An O atom (bonded to 2 Ga and 1 Zn; 2.93 Å from the defect) at interstitial H (charge -1; as H on metal; nearest metals Ga at 1.5 Å, Zn at 2.6 Å, Ga at 3.0 Å, Ga at 3.0 Å and Ga at 3.1 Å) in amorphous In-Ga-Zn oxide (In:Ga:Zn = 1:3:2) was studied in DFT (r2SCAN) (remark: such values missed their lab check; a learned potential made the glass; usually not the lowest form at this charge), where its quadrupole coupling C_Q of ¹⁷O equals 4.89 MHz and its field-gradient asymmetry η equals 0.28.

The reaction N-H* + Ru(dmbd)(CO)3 → N-Ru(CO)3(dmbd·H)* (Ru(dmbd)(CO)3 = tricarbonyl(2,3-dimethylbutadiene)ruthenium) on AlN(0001) with 75% of the surface Al atoms bearing NH$_{2}$ and 25% bearing NH$_{3}$ (1.00 nm² cell) was studied in ωB97M-V//r²SCAN+rVV10 (remark: r2SCAN+rVV10 missed its lab check on barriers; the polar slab has an unscreened field), where its activation barrier (from the adsorbed state) equals 2.77 eV and its transition-state energy (relative to the separated reactants) equals 2.06 eV.